formula, case, functional, remark, log₁₀ of the sodium self-diffusion coefficient (or its upper limit) from molecular dynamics with a universal machine-learning potential at 800 K with 4% of Na sites vacant [cm²/s], "log₁₀ σ_Na (ionic, 800 K, 4% of Na sites vacant, universal-potential MD, value or upper limit) [S/cm]"
double perovskite Cs2NaScBr6, "element: Na, temperature: 800, vacancies: 4", "PET-MAD, by classical dynamics", an upper limit, -7.74, -3.97